| formula | system | theory | remark | calculated VBM–CBM gap of the slab before the recoil kick [eV] |
|---|---|---|---|---|
| Si(100)-(2×1), with one H on each dimer atom, then modified (H replaced by F: 3.4 per nm²) | recoil ejection of F from the surface, kick along the outward normal to the F atom, which has 1 F-Si bond to the surface and is outermost, 1.18 nm² cell at 0 K | r²SCAN | on a coarse k-mesh that may miss the band edges | 1.56 |